Calculated properties

formula; space group; system; method; Seebeck coefficient calculated with AMSET at 300 K and a hole concentration of 10¹⁹ cm⁻³ [μV K⁻¹]
SnS; Pnma; temperature: 300, carriers: holes, doping: 19; AMSET in r2SCAN with spin-orbit coupling; 219